HSE06 at r2SCAN's lattice gives C on Si's site next to interstitial N in diamond cubic Si (Fd-3m) (charge -1, Cs symmetry, local vibrational mode: the 3rd highest of 5) a harmonic wavenumber for a supercell of 64 lattice sites with single-k-point sampling of 664 1/cm.

DFT-PBEsol predicts that the band of the antisymmetric deformation of CH3 bonded to Si (4 modes per cell) at the reacting site after the step O-H* + SiMe3(NMe2) → O-SiMe2(NMe2)* + CH4 on amorphous SiO₂ slab bearing 4.1 OH per square nanometer of surface (in-plane cell area of 1.5 nm²) (remark: such values missed their lab check in r2SCAN+rVV10; one small patch, and a learned potential made the glass; the product may have lower forms) has an intensity-weighted average harmonic wavenumber of 1378 1/cm.